crystal, symmetry, system, theory, E_surf [J/m^2]
hexagonal NbCoGe (11-20), P63mc, slab thickness = 6.0 Å, PBEsol, 2.59